[r2SCANh] IrGa3 (P42/mnm, #136): magnetic moment per atom = 0.00 μ_B/atom
[DD-r2SCANH with spin-orbit coupling] Cs2CdFe(CN)6 (Fm-3m): theoretical band gap = 7.65 eV
[DFT (r2SCAN)] Ce2Zr2O7 pyrochlore: volume per atom = 14.1 Å³ per atom
[DFT (r2SCAN)] Zr3CN2 (P-3m1, #164): formation enthalpy = -1.66 eV atom⁻¹
[DFT (r2SCAN)] TlSc4Se3 (Cmmm, #65): shear modulus G = 42 GPa, Young's modulus = 106 GPa
[DFT (r2SCAN)] Sr2Ir2O7 (Fd-3m, #227) (remark: the magnetic order is undecided): max. atomic moment = 0.19 μB, magnetization = 0.08 T, absolute value of the spin polarization at EF = 59 %, energy by which FM order is favored over the best competing order = 2 meV per magnetic atom
[r2SCAN+rVV10] Na2SrI4 (Cmmm): compression modulus = 14 GPa
[hybrid DFT (HSE06)] CaBiO3 (P21/c, #14): HSE06 minimum same-k energy spacing from the lowest conduction band to the next near the conduction band minimum (up to 5 eV) = 0.14 eV
[evGW0 from r2SCAN] Hf2ZrN4 (Cmcm, #63): smallest direct gap from eigenvalue self-consistent GW0 = 0.98 eV
[hybrid DFT (HSE06)] Ba(ClO3)2 (Fdd2, #43): HSE06 minimum same-k energy spacing from the lowest conduction band to the next near the conduction band minimum (up to 5 eV) = 0.00 eV
[r2SCAN+rVV10] AgZn2BO4 (Pmn21, #31): compression modulus = 168 GPa
[DFT (r2SCAN)] Ho2CuSi3 (Fmmm, #69): volume per atom = 18.3 Å³ per atom
[r2SCAN+rVV10] MgPtIn (F-43m, #216): mass per unit volume = 8.90 g/cm3, decomposition energy ΔEd (compound minus competing phases) = 28 meV atom⁻¹, cohesive energy = 4.17 eV atom⁻¹, density of states at the Fermi level = 0.42 per eV per atom
[DFT (r2SCAN)] Pr3CuSi2 (Pnma, #62), (001)-oriented surface: specific surface energy = 0.96 J m-2
[r2SCAN+rVV10] TlInS (P31m, #157): mass per unit volume = 7.21 g/cm3, decomposition energy ΔEd (compound minus competing phases) = 58 meV atom⁻¹, cohesive energy = 3.11 eV atom⁻¹, density of states at the Fermi level = 0.05 per eV per atom
[DFT (r2SCAN)] W23Rh48Si (Pm, #6): magnetic moment per atom = 0.00 μ_B/atom
[DFT (r2SCAN)] TiOsSi (Ima2, #46): mass per unit volume = 10.35 g/cm3, decomposition energy ΔEd (compound minus competing phases) = -93 meV atom⁻¹, cohesive energy = 6.66 eV atom⁻¹, density of states at the Fermi level = 0.28 per eV per atom
[r2SCAN+rVV10] ordered Sr0.8Ca0.2O (R-3m, #166): formation enthalpy = -3.07 eV atom⁻¹
[DFT (r2SCAN)] CaTi3N (P4/mmm, #123): mass per unit volume = 3.96 g/cm3, decomposition energy ΔEd (compound minus competing phases) = 558 meV atom⁻¹, cohesive energy = 4.50 eV atom⁻¹, density of states at the Fermi level = 0.83 per eV per atom
[HSE06 (on a learned potential's structures, which DFT didn't relax again where its forces were small, with any size correction from that potential's own relaxations, and in HSE06's lattice)] AlVO3 (R-3, #148) (remark: here with no correction for the supercell's size): HSE06 migration barrier of interstitial Cu along the lowest-energy path = 1.681 eV
[rev-vdW-DF2] TmHI2 (P63/mmc, #194) (remark: 4f moments left out): magnetic moment per atom = 0.00 μ_B/atom
[DFT (r2SCAN)] MnFe2Ga3 (Cmmm, #65), no spin: mass per unit volume = 8.83 g/cm3, cohesive energy = 3.23 eV atom⁻¹, density of states at the Fermi level = 1.458 per eV per atom
[r2SCAN+U] CaCrP2O7 (P-1, #2): mass per unit volume = 3.37 g/cm3, decomposition energy ΔEd (compound minus competing phases) = 15 meV atom⁻¹
[DFT (r2SCAN)] Mg6GaSn2 (P-62m): magnetic moment per atom = 0.00 μ_B/atom
[DFT (r2SCAN)] Hg2CdSeS2 (Cm): formation enthalpy = -0.41 eV atom⁻¹
[DFT (r2SCAN)] Nb5GaSb2 (I4/mcm, #140): volume per atom = 18.3 Å³ per atom
[DFT (r2SCAN)] CaGe(BO3)2 (R-3): mass per unit volume = 3.82 g/cm3, decomposition energy ΔEd (compound minus competing phases) = 6 meV atom⁻¹, cohesive energy = 6.14 eV atom⁻¹
[hybrid DFT (HSE06)] monoclinic Sr2ZnWO6: magnetic moment per atom = 0.00 μ_B/atom
[DFT (r2SCAN)] Cu4TiS4 (I-42m, #121): mass per unit volume = 4.62 g/cm3, decomposition energy ΔEd (compound minus competing phases) = -51 meV atom⁻¹, cohesive energy = 4.29 eV atom⁻¹
[r2SCAN+rVV10] ScGe2 (Cmcm, #63), (111)-oriented surface: work function Φ = 4.20 eV
[DFT (r2SCAN)] SrGa2B2O7 (Cmcm, #63), (112)-oriented surface: specific surface energy = 1.02 J m-2
[DFT (r2SCAN)] TbY2Ni (Pnma, #62), (010)-oriented surface: specific surface energy = 1.10 J m-2